Calculated properties

At the r²SCAN+rVV10 level, a substrate-free Hf0.5Zr0.5O2 film with a thickness of 6 cation layers, cut parallel to the (001) plane of the polar Pca21 crystal (polar axis c, Hf and Zr in alternate planes, at +1.5% biaxial strain, bare, faces named by its polarization as cut) (remark: not checked against measurements; the film left that phase as it relaxed, and what it became depends on the search) shows an avg. O bond length (O CN = 3, negative polar face) of 2.05 Å and a mean QTAIM charge of O coordinated by 3 cations at the negative-polarization surface of -1.28 e. At the r²SCAN+rVV10 level, a free-standing α-PbO2-type (Pbcn) GeO2(001) slab with 4 cation layers (Miller indices referred to a 4.3 × 5.3 × 4.8 Å cell, clean surface) (remark: not checked against measurements) shows an average bond length of 3-fold coordinated surface O of 1.91 Å and an average net atomic charge (Bader) of surface oxygen with 3 cation neighbors of -1.27 e. According to r²SCAN+rVV10, a free-standing (011) film of 8 cation layers cut from monoclinic (P21/c) HfO2 (with 3 × (O added as a peroxide) on each face per 37 Å² cell) (remark: not checked against measurements) has an average bond length of 3-fold coordinated surface O of 2.08 Å, an average net atomic charge (Bader) of surface oxygen with 3 cation neighbors of -1.29 e, a mean bond length of peroxide O bound to 1 cation (at the surface) of 2.04 Å, a mean Bader charge of peroxide O bound to 1 cation (at the surface) of -0.52 e, a mean bond distance of surface peroxide O with cation coordination number 2 of 2.16 Å and a mean Bader charge per O of surface O₂²⁻ species with 2 cation neighbours of -0.62 e. According to r²SCAN+rVV10, a free-standing TiO2(100) thin film (rutile, P42/mnm, 6 cation layers) ((2×2) surface cell of 54 Å², 5 HF adsorbed per side) (remark: not checked against measurements) has an average bond length of 3-fold coordinated surface O of 1.96 Å, an average net atomic charge (Bader) of surface oxygen with 3 cation neighbors of -1.17 e, an average M–H2O bond length for surface H2O coordinated to 1 cation of 2.13 Å, an average Bader charge of surface H2O bonded to 1 cation of 0.07 e and an average charge from Bader analysis for surface OH3 not attached to any cation of 0.81 e.